Computed values

## clean (-111) surface of monoclinic ZrO2, recoil ejection of O from the surface, kick 25° from the outward normal at a random open azimuth to the outermost O, which has 2 O-Zr bonds to the surface, 1.33 nm² cell at 0 K
r2SCAN molecular dynamics results
remark: not checked against measurements; a weaker kick sends it skimming sideways, and might free it in the end; from the kinematics of one elastic head-on hit from behind, so not a sputtering threshold
minimum He projectile energy E_min for the threshold recoil: 20.2 eV
minimum Ne projectile energy E_min for the threshold recoil: 13.1 eV
minimum Ar projectile energy E_min for the threshold recoil: 15.9 eV
minimum Kr projectile energy E_min for the threshold recoil: 24.1 eV
minimum Xe projectile energy E_min for the threshold recoil: 33.5 eV
critical electron-beam energy for recoil ejection: 87.1 keV

## ZrSi2 (zirconium disilicide) [Cmcm], diffusion of interstitial P, ground state P on an Si site with that Si atom ejected, highest saddle for diffusion in the (010) plane, P coordinated by 4 Si and 4 Zr, host Si relaxed off lattice sites
r2SCAN meta-GGA results
energy quantum of the softest of the three localised phosphorus vibrations with the host held fixed: 26 meV
P LVM energy (middle of 3 modes, fixed host): 27 meV
vibrational quantum hν of P in a rigid host (stiffest of three modes): 35 meV

## adsorbate-free Rh(111), band of the in-plane vibration of H bonded to three Rh (the higher in wavenumber of 2 such; one mode per cell) at the reacting site before the step Me* + H* → CH4 (earlier: CH4 dissociates at a bond to H), 1.0 nm² per periodic cell
r2SCAN+rVV10 results
remark: not checked against measurements
infrared intensity per cell for polarization perpendicular to the surface: 0.1 km/mol

## ZnO (zinc monoxide), Au at the Zn position, 1E20 defects/cm3 of charge +1, Au relaxes away from the ideal site, phonon scattering by carriers not included
PBEsol (partly with r2SCAN force constants) + T-matrix and Boltzmann transport results
remark: the same calculation in r2SCAN missed its lab check on dopants that give free carriers; the defect's scattering is probably a little low; sensitive to a small gap between the defect's levels
mean phonon-defect scattering rate τ⁻¹ at 1.5 THz from the force-constant perturbation V_K alone: 2.2 ns⁻¹
mean phonon-defect scattering rate τ⁻¹ at 2 THz from the force-constant perturbation V_K alone: 9.8 ns⁻¹
mean phonon-defect scattering rate τ⁻¹ at 3 THz from the force-constant perturbation V_K alone: 44 ns⁻¹
mean phonon-defect scattering rate τ⁻¹ at 4 THz from the force-constant perturbation V_K alone: 51 ns⁻¹

## amorphous In-Ga-Zn oxide (In:Ga:Zn = 1:4:1), Ga atom (bonded to 4 O; 3.65 Å from the defect) at interstitial H (charge +1; as a hydroxyl; nearest metals Ga at 2.4 Å, Ga at 2.4 Å, Ga at 2.7 Å, In at 3.1 Å and Ga at 3.1 Å)
HSE06 on r2SCAN geometries results
remark: such values missed their lab check; a learned potential made the glass
C_Q(⁷¹Ga): 17.7 MHz

## β-Si3N4(0001) (NH2: 6.0/nm², NH: 6.0/nm²), reaction N-H* + Sn(iPr)(NMe2)3 → N-Sn(iPr)(NMe2)2* + HNMe2 (first ligand exchange), A_cell = 1.50 nm²
RPBE//r2SCAN+rVV10 results
remark: r2SCAN+rVV10 missed its lab check on barriers; includes a rearrangement after desorption
overall E_a (max. rise from any state to a later state, incl. desorption): 2.15 eV

## bare W(110), ordered monolayer of the alcohol C10H5F17O (R-OH → RO* + ½ H2, R = 1H,1H,2H,2H-perfluorodecyl)
r2SCAN+rVV10 on rev-vdW-DF2 geometries results
remark: not checked against measurements; a small difference, which magnifies errors
reaction energy per additional molecule as coverage goes from 2.36 to 2.83 nm⁻² (negative if favourable): -2.6 eV
reaction energy per additional molecule as coverage goes from 2.83 to 3.54 nm⁻² (negative if favourable): -2.4 eV

## glassy Ga2O3, O atom (bonded to 3 Ga at 1.82 to 1.98 Å) (the lower in coupling of 2 such), melt-quench model no. 5, without defects
r2SCAN with semicore states results
remark: such values missed their lab check; a learned potential made the glass
¹⁷O NMR quadrupolar coupling parameter C_Q: 4.60 MHz

## gaseous BMe2(NCO), name: (isocyanato)dimethylborane
binary-encounter-Bethe (BEB) theory on G0W0 levels//ωB97X-D3(BJ) results
remark: not checked against measurements
ionization rate constant K_iz for Maxwellian electrons at T_e = 2 eV: 1.5e-16 m³/s
ionization rate constant K_iz for Maxwellian electrons at T_e = 3 eV: 1.6e-15 m³/s
ionization rate constant K_iz for Maxwellian electrons at T_e = 5 eV: 1.3e-14 m³/s
ionization rate constant K_iz for Maxwellian electrons at T_e = 10 eV: 7.7e-14 m³/s

## Co (cobalt metal) [P63/mmc], under (10-10)[0001] shear, all other stress components relaxed
DFT (PBEsol) results
lowest phonon frequency at 8.8% shear strain (small-supercell wavevectors, translational modes excluded, negative if imaginary): 1.70 THz

## SiH2I2 adsorbed on fluorinated rutile TiO2(110), with 5.2 terminal F and 5.2 bridging F per nm², coverage 0.87 per nm², intact
RPBE-D3//r2SCAN+rVV10 results
remark: not checked against measurements; the gap nearly closes, so it's sensitive to the cell and method; depends on the slab's thickness; the surface is metastable, as it has a lower form; at best metastable, as a reacted form is lower in r2SCAN+rVV10
adsorption energy, defined as E(adsorbate/surface) − E(surface) − E(free adsorbate): -0.45 eV

## As substituting for Si at the Σ3 (112)[1-10] symmetric tilt grain boundary in diamond-cubic Si, charge +1, one solute atom per 1.45 nm²
HSE06 hybrid DFT results
remark: not checked against measurements; no finite-size charge correction
solute binding energy at the most stable site relative to a substitutional site in bulk Si, negative if bound: -0.18 eV